When the reaction Si-O + HF → Si-F + H-O of one molecule with one Si-O bond in amorphous SiO_x network with stoichiometry x = 1.5 (represented by Si₄₄O₆₆) (at one 1.65 Å bond picked for a low transition state, with the attacked Si bonded to 3 O and 1 Si, and the leaving O to 2 Si at an angle of 136° to the bond) is calculated with r2SCAN+rVV10 (remark: not checked against measurements; the glass is a bond-switching model), the energy of the unreacted molecule adjacent to the bond vs. the isolated molecule and guest-free glass is -0.43 eV.

We ran B3LYP-D4/C-PCM on the first intermediate in the aqueous cleavage of the Hf-O bond of Hf(OH)3-OHf(OH)3 (a cluster model of HfO2) by H2O2 (keeping its O-O bond) (3 further explicit waters, etchant at 1 mol/L, a path on which the metal first binds the new group; at this point: with the bond whole and a new group other than water on the metal) and found that its Hf–O_LG distance (LG: leaving group) is 2.148 angstrom.

We ran DFT (r2SCAN) on N on O's site next to interstitial H in MgO in Fm-3m (in its lowest form at each charge) (remark: not checked against measurements) and found that its relaxation volume in charge state +1 with the Fermi level at the valence band maximum is 6.4 Å3 and its relaxation volume in charge state +1 with the Fermi level at the conduction band minimum is 16.2 Å3.

We ran HSE06 on r2SCAN geometries on an In atom (bonded to 5 O; to 6 O without the defect; 2.62 Å from the defect) at an O vacancy holding two H (charge +2; as one H on metal and a hydroxyl; the missing O was bonded to 3 In and 1 Ga; nearest metals In at 2.1 Å, Ga at 2.1 Å, In at 2.4 Å, In at 2.6 Å and In at 3.3 Å) in a-In-Ga-O (cation ratio In:Ga = 2:1) (remark: such values missed their lab check, which had only other elements; a learned potential made the glass) and found that its ¹¹⁵In NQCC (C_Q) is -233 MHz.